Simulation summary

amorphous Al<sub>2</sub>O<sub>3</sub> with 7.2 OH per 100 Å² of surface, MoOCl4 adsorbed on a full inhibitor layer of bis(dimethylamino)dimethylsilane (bound by SiMe2(NMe2)2 + H* → SiC4H12N* + C2H7N; 1.8 per nm²), less one molecule per cell,, in-plane cell area 1.11 nm², pressure of the gas 10 Pa by transition-state theory on HSE06-D3(BJ)//r²SCAN+rVV10 (remark: not checked against measurements; one patch of a glass that a learned potential made; the slab has a lower form; with estimated vibrations) => log10 of the equilibrium fractional coverage by the intact molecule, ignoring reactions (400 °C) -3.9
W(110) (clean surface), TaCl5 adsorbed on a full inhibitor layer of butanethiol (bound by BuSH → C4H9* + S* + ½ H2; 2.7 per nm²), less one molecule per cell,, in-plane cell area 1.48 nm², pressure of the gas 10 Pa by transition-state theory on rev-vdW-DF2//r²SCAN+rVV10 (remark: not checked against measurements; with estimated vibrations) => log10 of the equilibrium fractional coverage by the intact molecule, ignoring reactions (400 °C) 0.0
a-Si<sub>3</sub>N<sub>4</sub> surface bearing 4.3 NH<sub>2</sub> groups and 4.3 NH groups per nm², (cyclopentadienyl)tris(dimethylamido)hafnium adsorbed on a full inhibitor layer of methanesulfonic acid (bound by MeSO3H + NH2* → CH3SO3* + NH3; 3.4 per nm²), in-plane cell area 1.16 nm², pressure of the gas 10 Pa by transition-state theory on ωB97M-V//r²SCAN+rVV10 (remark: not checked against measurements; one patch of a glass that a learned potential made; the slab has a lower form; with estimated vibrations) => log10 of the equilibrium fractional coverage by the intact molecule, ignoring reactions (250 °C) -7.3
α-cristobalite SiO<sub>2</sub>(101) with a surface NH<sub>2</sub> density of 4.9 nm⁻², butanethiol adsorbed, in-plane cell area 1.63 nm², pressure of the gas 10 Pa by transition-state theory on optB88-vdW//r²SCAN+rVV10 (remark: not checked against measurements; the slab has a lower form; the surface is metastable, as it has a lower form) => log10 of the equilibrium fractional coverage by the intact molecule, ignoring reactions (250 °C) -6.1
Ru(0001) (clean surface), bis(ethylcyclopentadienyl)ruthenium adsorbed on a full inhibitor layer of CF3COOH (bound by CF3COOH → C2O2F3* + ½ H2; 6.3 per nm²), in-plane cell area 1.57 nm², pressure of the gas 10 Pa by transition-state theory on rev-vdW-DF2//r²SCAN+rVV10 (remark: not checked against measurements; with estimated vibrations) => log10 of the equilibrium fractional coverage by the intact molecule, ignoring reactions (250 °C) -8.2
amorphous WO3 with 4.1 OH per nm² (a model of tungsten's native oxide), bis(ethylcyclopentadienyl)ruthenium adsorbed on a full inhibitor layer of butylphosphonic acid (bound by BuPO3H2 + OH* → PC4H10O3* + H2O; 1.4 per nm²), less one molecule per cell,, 1.46 nm² cell, gas at 10 Pa by transition-state theory on r²SCAN+rVV10 (remark: not checked against measurements; one patch of a glass that a learned potential made; with estimated vibrations) => log10 of the equilibrium fractional coverage by the intact molecule, ignoring reactions (250 °C) -2.0
hydroxylated m-ZrO<sub>2</sub>(-111) with 4.5 bridging OH/nm², MoCl5 adsorbed on a full inhibitor layer of (dimethylamino)trimethylsilane (bound by SiMe3(NMe2) + H* → SiC3H9* + C2H7N; 3.0 per nm²), less one molecule per cell,, in-plane cell area 1.33 nm², pressure of the gas 10 Pa by transition-state theory on rev-vdW-DF2//r²SCAN+rVV10 (remark: not checked against measurements; with estimated vibrations) => log10 of the equilibrium fractional coverage by the intact molecule, ignoring reactions (400 °C) -2.1
amorphous HfO<sub>2</sub> with 6.7 OH per 100 Å² of surface, (cyclopentadienyl)tris(dimethylamido)hafnium adsorbed on a full inhibitor layer of hexafluoroacetylacetone (enol) (bound by Hhfac + OH* → C5HO2F6* + H2O; 2.5 per nm²), less one molecule per cell,, in-plane cell area 1.19 nm², pressure of the gas 10 Pa by transition-state theory on optB88-vdW//r²SCAN+rVV10 (remark: not checked against measurements; one patch of a glass that a learned potential made; the reference layer relaxed to a lower form; with estimated vibrations) => log10 of the equilibrium fractional coverage by the intact molecule, ignoring reactions (250 °C) -3.4